| Crystal | Space group | System | Method | Lowest optical phonon at the zone centre (negative if imaginary) [cm⁻¹] |
|---|---|---|---|---|
| Sn4Se3Te | R-3m | on the lattice of Pb4Se3Te | r²SCAN | -80.84 |
| CuZn2Ga | P4/mmm | - | HSE | 101.5 |